First-principles data

hexagonal Ba9Pd6O2 (space group #189) by r²SCAN → modulus of rigidity (G) 10 GPa, Young's modulus 28 GPa
W2GeSi3 (space group P4/nmm) by r²SCAN → modulus of rigidity (G) 194 GPa, Young's modulus 450 GPa
trigonal InCr6Te8 (space group #164) by r²SCAN → modulus of rigidity (G) 24 GPa, Young's modulus 63 GPa
trigonal Mn2Fe7Si3 (space group #156) by r²SCAN → modulus of rigidity (G) 79 GPa, Young's modulus 204 GPa
trigonal Ni8O7 (space group #164) by r²SCAN → modulus of rigidity (G) 96 GPa, Young's modulus 248 GPa
trigonal Sc4As3Se (space group #164) by r²SCAN → modulus of rigidity (G) 61 GPa, Young's modulus 149 GPa
Sc2Ta2W3Re2 (space group P-3m1) by r2SCAN+rVV10 → modulus of rigidity (G) 87 GPa, Young's modulus 232 GPa
Mo3ReSi8 (space group Pm) by r²SCAN → modulus of rigidity (G) 152 GPa, Young's modulus 368 GPa
Ni31Si12 (space group P321) by r²SCAN → modulus of rigidity (G) 76 GPa, Young's modulus 204 GPa [measured: Ni31Si12 (P321): Young's modulus 177 GPa (average for polycrystalline thin film)]
orthorhombic CaY3Si4 (space group #59) by r²SCAN → modulus of rigidity (G) 62 GPa, Young's modulus 149 GPa
BP (space group P42/mnm) by r²SCAN → modulus of rigidity (G) 132 GPa, Young's modulus 309 GPa [measured: BP (F-43m): shear modulus 136 GPa, Young's modulus 324 GPa]
orthorhombic Ac2CuO4 (space group #57) by r²SCAN → modulus of rigidity (G) 60 GPa, Young's modulus 155 GPa
trigonal KLa3NiPtTe3 (space group #164) by r2SCAN+D4 → modulus of rigidity (G) 17 GPa, Young's modulus 45 GPa
orthorhombic Ta3VNi2 (space group #42) by r²SCAN → modulus of rigidity (G) 84 GPa, Young's modulus 223 GPa
monoclinic RbSc13Ti6S32 (space group #10) by PBEsol → modulus of rigidity (G) 14 GPa, Young's modulus 34 GPa
orthorhombic Ti2Al5Ge (space group #65) by PBEsol → modulus of rigidity (G) 93 GPa, Young's modulus 220 GPa
trigonal MnAlReO7 (space group #147) by r2SCAN+U+rVV10 → modulus of rigidity (G) 55 GPa, Young's modulus 132 GPa
monoclinic Fr2Sc4O7 (space group #14) by r2SCAN+rVV10 → modulus of rigidity (G) 30 GPa, Young's modulus 80 GPa
hexagonal Zn3Ga (space group #194) by r²SCAN → modulus of rigidity (G) 5 GPa, Young's modulus 15 GPa
trigonal KCu3S2 (space group #164) by r²SCAN → modulus of rigidity (G) 12 GPa, Young's modulus 30 GPa
tetragonal Ni5InBi2 (space group #139) by r²SCAN → modulus of rigidity (G) 22 GPa, Young's modulus 57 GPa
NbCoAl (space group P4122) by r²SCAN → modulus of rigidity (G) 101 GPa, Young's modulus 254 GPa
cubic ordered In0.875Al0.125As (space group #198) by r2SCAN+rVV10 → modulus of rigidity (G) 30 GPa, Young's modulus 78 GPa
tetragonal NiTiN2 (space group #122) by r²SCAN → modulus of rigidity (G) 53 GPa, Young's modulus 146 GPa